Simulation summary

Fe3Co2 in Fmmm | PBEsol+SOC | magnetic moment per atom: 2.2 Bohr magnetons per atom
Ba2SrCd2 in P-3m1, in the unit cell of Ba2SrIn2 | DFT (r2SCAN) | mean distance to the closest neighbouring atom: 3.485 Å | mean Cd-site bond distance (CN = 11): 3.682 Å
InGa2B2As5 in R3m | SCAN+rVV10 | mean atomic volume: 20 Å³/atom
Rb2ZrCl2Br4 in C2/m, -2% uniaxial strain parallel to [010] | DD-RSH-CAM | calculated smallest valence-to-conduction band gap at the same k-point: 5.581 eV
Ag2CuGaF6 in C2/m | PBEsol+D3(BJ) (remark: doubtful) | static dielectric constant κ: 8
WAlS3O in P-1 | PET-OMAD-S (machine-learned potential) | Hill shear modulus: 47.32 GPa | Young's modulus (Voigt–Reuss–Hill average): 111.5 GPa | highest zone-center phonon frequency of the computed cell: 698.5 cm^-1 | polycrystalline Poisson's ratio ν (Hill average): 0.178 | polycrystalline longitudinal sound velocity: 4.849 km/s | polycrystalline shear wave velocity: 3.035 km/s
Mg4CdSe5 in R3m | DFT-PBEsol | bulk modulus K: 49 GPa
CaCdZnS3 in Cm | DFT (r2SCAN) | average electron effective mass: 0.26 mₑ
delafossite LaCuO2 in R-3m, -1.2% (0001) biaxial strain | DD-r²SCANH | calculated smallest valence-to-conduction band gap at the same k-point: 4.891 eV
HfSn2S4Se2 in Cm, +2.4% (001) biaxial strain | r²SCAN+D3(BJ) | unit cell dimension a: 19.80 Å | lattice parameter b: 3.787 Å | c-axis length: 5.963 Å | theoretical density: 5.216 g/cm3 | mean distance to the closest neighbouring atom: 2.589 Å | distance from sulfur to the closest atom in its first coordination shell: 2.531 Å
YGaO2Te in P4mm | hybrid DFT (HSE06) | Hill shear modulus: 49.35 GPa | Young's modulus (Voigt–Reuss–Hill average): 127.0 GPa | c11: 176.6 GPa | c12: 84.63 GPa | c13: 49.72 GPa | c33: 174.5 GPa
AgNi2Si in I4/mcm | DFT-PBEsol | ρab (phonon-limited, 300 K): 22.85 micro-ohm cm | e-ph resistivity at 300 K (I ∥ c): 9.963 micro-ohm cm | λe-ph: 0.256 | electron mean free path λ (300 K): 7.888 nm